Ga5Al2As5Sb2 (No. 160) / SG4 / theoretical E_gap 0.0 eV